Calculated properties

## dibasic lead sulfate (Pb3O2(SO4)) in P2_1/m
r2SCAN+rVV10 results
formation energy: -1.49 eV per atom
measured: formation enthalpy -1373.1 kJ/mol, or -1.4231 eV/atom (298 K)

## Ag3F8 in P-1
HSE06 results
calculated band gap: 2.25 eV

## Ba2CdAs2 in Ibam
r2SCAN results
magnetic moment: 0.00 μB per atom

## BiTeF in P6_3mc
r2SCAN with spin-orbit coupling results
spin splitting at the valence edge in r2SCAN: 250 meV
spin splitting at the conduction edge in r2SCAN: 782 meV
valley splitting of the valence edge in r2SCAN: 0.000 meV

## Rb3VNF5 in I4/m, transition: Néel
PBE+U linear response results
Curie-Weiss temperature by linear response: -842 K

## AgMnTe2 in I-42d, transition: Curie
r2SCAN linear response results
Curie-Weiss temperature by linear response: 620 K
magnon bandwidth by linear response: 114 meV

## YMoC2 (101) in Pnma
r2SCAN results
work function: 2.64 eV

## Sr3Co2O6 in C2/m
r2SCAN+U results
density: 5.29 g/cm³
energy above competing phases: 4 meV/atom

## CrVICl3 in C2/c
a study of an altermagnet's splitting in HSE06 (with r2SCAN+U+rVV10's k-mesh correction) results
mean altermagnetic splitting in HSE06: 0.058 eV

## Nb5Co9Ga3Ge2 in R3m
r2SCAN results
remark: the magnetic order is undecided
magnetic moment: 0.47 μB per atom

## ZnBeS2 in I-42d, gap: HSE06, wavelength: 589, thickness: 500
r2SCAN results
calculated Kane energy of the transition across the least direct gap: 0.00 eV

## spherocobaltite (CoCO3)
r2SCAN+rVV10 results
calculated least direct gap: 1.72 eV